At the DFT (r2SCAN) level, A15 SnV3 shows an electronic DOS in a window of about ±0.4 eV centered on the Fermi energy of 1.261 states/eV per atom.
According to DFT (r2SCAN), a neutral Ta vacancy in FrRb2TaTe4 (space group I-42m) (32-atom cell, from the pure elements) has a ΔE_f of 4.6 eV.
According to BEEF-vdW, rhombohedral CoNi4Pt2 (space group R3m, no. 160) has a magnetic moment per atom of 0.7 μB per atom.
According to DFT (PBEsol), an As_P center in trigonal BaMnP2S8 (space group P-3, no. 147) (1 out of 6) has a net spin magnetic moment per cell of 9 μ_B and a maximum local spin moment of 2.471 μ_B.
According to vdW-DF3-opt1, the (10-10) surface of CaNi2Ga (space group P63/mmc) (10.6 Å film) (remark: doubtful: it includes the strain energy of another functional's geometry) has a surface energy γ of 1.7 J m-2.
At the rVV10 level, AsSBr (space group P21/m) shows a V/N of 26 Å^3/atom.
At the hybrid DFT (HSE06) level, monoclinic HfK2O6Zr (space group Cm, no. 8) (remark: doubtful: two programs disagree under PBEsol) shows a length of lattice vector a of 11.11 Å.
According to DFT (PBEsol), a Fe_Ni center (site 2 of 2) in α-nickel(II) molybdate (space group C2/m, no. 12) (1 out of 4) has a ΔE_sub of -0.6 eV.
At the DFT (PBEsol) level, orthorhombic BaPdS2 (110) (space group Cmcm, no. 63) (film 5.7 angstroms in thickness) shows an electron affinity of 2.9 eV.
According to PET-MAD-S 1.6 (machine-learned potential), rhombohedral Br6PtRa (space group R-3m, no. 166) has a V/N of 32 Å^3/atom.
At the DFT-LDA level, cubic AlCoRh2 (110) (space group Fm-3m, no. 225) (film 8.3 angstroms in thickness) shows a calculated bandgap of 0.0 eV.
According to HSE12s+SOC, orthorhombic CuLuO3 (100) (space group Pnma, no. 62) (film 9.1 angstroms in thickness) has an electron affinity of 5.1 eV.
At the vdW-DF-C09 level, a Si_Cu center in tetragonal Cu2HgSnTe4 (space group I-42m, no. 121) (1 out of 8) (remark: doubtful: it includes the strain energy of another functional's geometry) shows a ΔE_sub of 1.5 eV.
At the r2SCAN+D3(BJ) level, triclinic Bi4CN35 (space group P1, no. 1) shows a maximum local spin moment of 0.244 μ_B.
According to DFT (r2SCAN), a neutral Sb-on-As antisite (site 2 of 3) in Al6As5Sb (space group R3) (48-atom cell, from the pure elements) has a ΔE_f of 0.9 eV.
At the rSCAN level, alpha-hafnium metal (0001) (film 15.0 angstroms in thickness) shows an electronic DOS in a window of about ±0.2 eV centered on the Fermi energy of 1.006 states/eV per atom.
At the r2SCAN+D3(BJ)-ATM level, monoclinic Ba4Cl4Si (110) (space group C2/m, no. 12) (film 13.2 angstroms in thickness) shows an IP of 2.7 eV.
According to DFT (PBEsol), an Y_Mg center in ilmenite magnesium titanium trioxide (1 out of 8) has a ΔE_sub of -0.7 eV.
According to DFT (PBEsol), the (100) surface of Au6AgIn2 (space group P42/mnm) (17.8 Å film) has an electronic DOS in a window of about ±0.2 eV centered on the Fermi energy of 0.330 states/eV per atom.
At the r2SCAN+rVV10 level, a Cd_Ga center (site 2 of 3) in monoclinic AlGa3In4Sb8 (space group Cm, no. 8) (1 out of 6) shows a ΔE_sub of 0.5 eV.
At the DFT (r2SCAN) level, an O_i^0 center in trigonal F6FeGaRb (space group P312, no. 149) (27-atom supercell) shows a largest displacement of a host atom of 2.660 Å.
At the PBEsol+D3 level, a Se_O center (next to 1 Al) in tetragonal C3A (space group I4/mmm, no. 139) (1 out of 30) (remark: doubtful: it includes the strain energy of another functional's geometry) shows a ΔE_sub of 4.4 eV.
According to DFT (r2SCAN), rhombohedral Mo6Ni7 (10-11) (space group R-3m, no. 166) (film 8.0 angstroms in thickness) has a surface energy γ of 2.9 J m-2.
According to TM, a V_Ru^0 center (site 2 of 2) in cubic Al16Ru7Ti6 (space group Fm-3m, no. 225) (29-atom supercell) has an electronic DOS in a window of about ±0.4 eV centered on the Fermi energy of 0.701 states/eV per atom.
According to DFT (r2SCAN), a neutral Y-on-La antisite in LaYBi2 (space group R-3m) (28-atom cell, from the pure elements) has a ΔE_f of 0.4 eV.
At the N12 level, rhombohedral PbTe2Zn (space group R3m, no. 160) shows an effective mass of electrons of 0.19 m₀.
According to DFT (r2SCAN), Ti3VAl2C2 (space group P-3m1) has a length of lattice vector a of 3.007 Å and a lattice parameter c of 27.15 Å.
At the DFT (r2SCAN) level, a V_Ce^0 center in tetragonal CCeMo2Si2 (space group P4/mmm, no. 123) (supercell size: 24 atoms, reference: pure elements) shows a ΔE_f of 4.9 eV.
According to AM05, monoclinic AlCl5Y4 (space group C2/m, no. 12) has an electronic DOS in a window of about ±0.2 eV centered on the Fermi energy of 0.370 states/eV per atom.
At the hybrid DFT (HSE06) level, tetragonal AlSb2Ti5 (101) (space group I4/mcm, no. 140) (film 4.6 angstroms in thickness) (remark: doubtful: it includes the strain energy of another functional's geometry) shows a surface energy γ of 1.6 J m-2.
According to DFT (r2SCAN), orthorhombic Al2C3Th2 (010) (space group Pnnm, no. 58) (film 11.5 angstroms in thickness) has a surface energy γ of 2.1 J m-2.
According to DFT (PBEsol), a Pd_Ge center in cubic Cr3Ge (space group Pm-3n, no. 223) (x_Pd = 12.5%) has an electronic DOS in a window of about ±0.4 eV centered on the Fermi energy of 0.761 states/eV per atom.